crystal; functional; remark; electron Schottky barrier [eV]; hole Schottky barrier [eV]
cubic lanthanum oxide (110) with a diplatinum silicide (112) overlayer; r2SCAN+rVV10 with HSE06 band edges; this method failed a lab check: a barrier's change between two metals on one substrate; 2.62; 2.29